formula & space group & system & method & remark & lattice strain perpendicular to the (0001) planes [%] \\
\hline
Cu3Se2Te & P3m1 & +2% biaxial strain in the (0001) plane & PBEsol & doubtful & -1.152 \\
trigonal lanthanum lutetium oxide & P3m1 & biaxial ε_∥ = +3%, (0001) plane & PBEsol & - & -3.666 \\